Q: What does DFT-r2SCAN give for S12WY6 [#148]?
A: The formation energy is -1.93 eV per atom.